First-principles data

BaSrFeH6 [F-43m] / GGA-PBE / volume: 13 Å³/atom
orthorhombic PbZrO₃ (lead zirconate) [Amm2, No. 38] / SevenNet-0 (machine-learned potential) (remark: without LO-TO splitting) / highest zone-center phonon: 518 cm-1
orthorhombic YCrO₃ (yttrium chromite) [Pnma, No. 62] / GGA-PBE (remark: not the ground state) / longest distance from Y to its first shell of neighbours: 2.677 Å
orthorhombic TiOHCl [Pmm2, No. 25], -1.6% (001) biaxial strain / GGA-PBEsol / volume: 12 Å³/atom
GeSn₂S₃Se₃, two-dimensional structure / GGA-PBE / hole mass (harmonic mean over directions): 0.354 m_e
tetragonal ErCuNiSi₂ [I4̄m2, No. 119] / GGA-PBE / formation energy: -0.7 eV/atom
orthorhombic HfFe₆Ga₆ [Immm, No. 71] / GGA-PBE / largest spin moment on one atom: 1.900 μB
monoclinic Mo₄S₄SeTe₃ [Pm, No. 6] / r2SCAN+D3(BJ) / lattice constant a: 5.694 Å / lattice constant b: 3.314 Å / lattice constant c: 13.64 Å / density: 6.283 g/cm³ / mean distance to the nearest neighbour: 2.484 Å / β of the conventional cell: 91.32 °
trigonal CdMg₂N₂ [P3̄m1, No. 164] / PET-OMat-S (machine-learned potential) (remark: without LO-TO splitting) / highest zone-center phonon: 484 cm-1
CoNiSi4 [P4/mmm] / GGA-PBEsol / lattice constant a: 3.775 Å / lattice constant c: 5.324 Å / density: 5.033 g/cm³ / mean distance to the nearest neighbour: 2.301 Å / shortest distance from Ni to its first shell of neighbours: 2.322 Å / longest distance from Ni to its first shell of neighbours: 2.322 Å
cubic Ta₄Ge₃C [P4̄3m, No. 215] / LDA / density of states within about 0.2 eV of the Fermi level: 0.565 states/eV per atom
anatase titanium dioxide [I4₁/amd, No. 141], (110) biaxial strain, ε∥ = -3%, ε⊥ = 0 / LDA (VWN) / electron effective mass: 0.51 m_e [experiment: unstrained TiO2 (anatase, I41/amd): electron mass 1 m_e (smallest effective mass, slightly oxygen-deficient)]
trigonal Al₂PAs [P3m1, No. 156] / GFN1-xTB (tight binding) / elastic constant C44: 27.03 GPa / Poisson's ratio (Hill average): 0.293 / Vickers hardness (empirical estimate): 4.979 GPa / longitudinal speed of sound in a polycrystal: 6.031 km/s / transverse speed of sound in a polycrystal: 3.264 km/s / elastic Debye temperature: 390.4 K
trigonal Zn₂SeTe [P3m1, No. 156] / LDA / elastic constant C13: 35.41 GPa / elastic constant C33: 123.1 GPa / elastic constant C44: 22.79 GPa / Poisson's ratio (Hill average): 0.305 / longitudinal speed of sound in a polycrystal: 4.135 km/s / transverse speed of sound in a polycrystal: 2.192 km/s
tetragonal YAlGa₂N₄ [I4̄, No. 82], -0.8% [001] uniaxial strain / r²SCAN / electron effective mass: 0.26 m_e
monoclinic ScNbO₄ (scandium niobate) [P2₁, No. 4] / MACE-MPA-0 (machine-learned potential) / shear modulus (Hill average): 79.08 GPa / Young's modulus (Hill average): 208.5 GPa / Poisson's ratio (Hill average): 0.319 / longitudinal speed of sound in a polycrystal: 7.761 km/s / transverse speed of sound in a polycrystal: 4.005 km/s / elastic Debye temperature: 594.4 K